a monoclinic Sn$_5$Se$_4$(010) slab (P2$_1$/c, monoclinic) (11.4 Å film) was studied in r²SCAN (remark: doubtful: it includes the strain energy of another functional's geometry), where its surface energy γ equals 0.33 J m⁻².
monoclinic RbKCs$_2$TeSe$_5$ (Cm, monoclinic) was studied in LDA, where its directionally averaged hole effective mass (harmonic mean) equals 1.818 mₑ.